## OH-terminated α-cristobalite SiO2(101) with 4.9 single Si-OH groups per nm², band of the O-H stretch of weakly hydrogen-bonded OH bonded to Si (the lower in wavenumber of 2 such; one mode per cell) at the reacting site before the step O-H* + Hf(OEt)4 → O-Hf(OEt)3* + EtOH, cell area 1.6 nm²
r2SCAN+rVV10 results
remark: not checked against measurements
surface-normal component of the infrared intensity per cell: 18 km/mol